Simulation summary

## Fe$_7$Al$_8$ in P4/mmm, double counting: fixed, bands: r2scan, kelvin: 600
r2SCAN+DMFT at 600 K with a fixed double counting, paramagnetic results
theoretical paramagnetic-phase band gap from dynamical mean-field theory: 0.0 eV

## V$_2$Mn$_3$Al in P$\bar{3}$m1, double counting: fixed, bands: pbesol, kelvin: 600
PBEsol+DMFT at 600 K with a fixed double counting, paramagnetic results
theoretical paramagnetic-phase band gap from dynamical mean-field theory: 0.0 eV
m*/m$_{band}$ (DMFT): 2.00
DMFT-calculated electronic heat capacity coefficient per f.u.: 29.4 mJ/(mol K²)
max. long-lived local moment m$_z$ (DMFT, PM phase): 1.20 Bohr magnetons
largest DMFT instantaneous local moment m$_{inst}$ along the spin quantisation axis: 2.36 Bohr magnetons

## Zr4VFe6Al in P-3m1, double counting: fixed, bands: r2scan, kelvin: 600
r2SCAN+DMFT at 600 K with a fixed double counting, paramagnetic results
theoretical paramagnetic-phase band gap from dynamical mean-field theory: 0.0 eV
max. long-lived local moment m$_z$ (DMFT, PM phase): 0.59 Bohr magnetons
largest DMFT instantaneous local moment m$_{inst}$ along the spin quantisation axis: 1.86 Bohr magnetons

## V$_8$BC$_{13}$H$_{13}$Se$_{16}$ in P3, double counting: fixed, bands: pbesol, kelvin: 600
PBEsol+DMFT at 600 K with a fixed double counting, paramagnetic results
theoretical paramagnetic-phase band gap from dynamical mean-field theory: 0.0 eV
m*/m$_{band}$ (DMFT): 1.67
DMFT-calculated electronic heat capacity coefficient per f.u.: 115.1 mJ/(mol K²)
max. long-lived local moment m$_z$ (DMFT, PM phase): 0.76 Bohr magnetons
largest DMFT instantaneous local moment m$_{inst}$ along the spin quantisation axis: 1.96 Bohr magnetons

## L12 CoPd$_3$, double counting: fixed, kelvin: 600
PBEsol+DMFT at 600 K with a fixed double counting, paramagnetic results
theoretical paramagnetic-phase band gap from dynamical mean-field theory: 0.0 eV
max. long-lived local moment m$_z$ (DMFT, PM phase): 1.90 Bohr magnetons
largest DMFT instantaneous local moment m$_{inst}$ along the spin quantisation axis: 2.00 Bohr magnetons

## Nb$_{10}$V$_{14}$GaSn$_7$H$_2$ in Cmmm, double counting: fixed, bands: pbesol, kelvin: 600
PBEsol+DMFT at 600 K with a fixed double counting, paramagnetic results
theoretical paramagnetic-phase band gap from dynamical mean-field theory: 0.0 eV
m*/m$_{band}$ (DMFT): 1.50
DMFT-calculated electronic heat capacity coefficient per f.u.: 178.7 mJ/(mol K²)
max. long-lived local moment m$_z$ (DMFT, PM phase): 0.76 Bohr magnetons
largest DMFT instantaneous local moment m$_{inst}$ along the spin quantisation axis: 2.10 Bohr magnetons

## perovskite SrVO$_3$, double counting: following, bands: r2scan, kelvin: 600
r2SCAN+DMFT at 600 K, paramagnetic results
theoretical paramagnetic-phase band gap from dynamical mean-field theory: 0.0 eV

## TiTc$_3$O$_{12}$ in R3m, double counting: following, bands: pbesol, kelvin: 600
PBEsol+DMFT at 600 K, paramagnetic results
theoretical paramagnetic-phase band gap from dynamical mean-field theory: 0.0 eV
m*/m$_{band}$ (DMFT): 1.09
DMFT-calculated electronic heat capacity coefficient per f.u.: 12.5 mJ/(mol K²)
max. long-lived local moment m$_z$ (DMFT, PM phase): 0.09 Bohr magnetons
largest DMFT instantaneous local moment m$_{inst}$ along the spin quantisation axis: 1.66 Bohr magnetons

## Pd$_9$Pb in P4/mmm, double counting: fixed, bands: pbesol, kelvin: 600
PBEsol+DMFT at 600 K with a fixed double counting, paramagnetic results
theoretical paramagnetic-phase band gap from dynamical mean-field theory: 0.0 eV
m*/m$_{band}$ (DMFT): 1.20
DMFT-calculated electronic heat capacity coefficient per f.u.: 29.6 mJ/(mol K²)
max. long-lived local moment m$_z$ (DMFT, PM phase): 0.10 Bohr magnetons
largest DMFT instantaneous local moment m$_{inst}$ along the spin quantisation axis: 0.75 Bohr magnetons

## Ti8Fe16AlSi7 in Fm-3m, double counting: fixed, bands: r2scan, kelvin: 600
r2SCAN+DMFT at 600 K with a fixed double counting, paramagnetic results
theoretical paramagnetic-phase band gap from dynamical mean-field theory: 0.0 eV
m*/m$_{band}$ (DMFT): 1.27
DMFT-calculated electronic heat capacity coefficient per f.u.: 27.3 mJ/(mol K²)
max. long-lived local moment m$_z$ (DMFT, PM phase): 0.07 Bohr magnetons
largest DMFT instantaneous local moment m$_{inst}$ along the spin quantisation axis: 1.55 Bohr magnetons

## Mg2MoCr3C2 in P63/mmc, double counting: fixed, bands: pbesol, kelvin: 600
PBEsol+DMFT at 600 K with a fixed double counting, paramagnetic results
theoretical paramagnetic-phase band gap from dynamical mean-field theory: 0.0 eV
m*/m$_{band}$ (DMFT): 1.88
DMFT-calculated electronic heat capacity coefficient per f.u.: 48.1 mJ/(mol K²)
max. long-lived local moment m$_z$ (DMFT, PM phase): 0.99 Bohr magnetons
largest DMFT instantaneous local moment m$_{inst}$ along the spin quantisation axis: 2.27 Bohr magnetons

## ScTiVN3 in P3m1, double counting: fixed, bands: r2scan, kelvin: 600
r2SCAN+DMFT at 600 K with a fixed double counting, paramagnetic results
theoretical paramagnetic-phase band gap from dynamical mean-field theory: 0.0 eV
max. long-lived local moment m$_z$ (DMFT, PM phase): 0.55 Bohr magnetons
largest DMFT instantaneous local moment m$_{inst}$ along the spin quantisation axis: 1.85 Bohr magnetons